Calculated properties

VCo2Si3 [R3m]
functional: SevenNet-0 (machine-learned potential)
lowest optical phonon frequency at Γ (imaginary shown as negative): 82.99 cm⁻¹

Hf6CO2 [P-31m]
functional: hybrid DFT (HSE06)
lowest optical phonon frequency at Γ (imaginary shown as negative): 94.13 cm⁻¹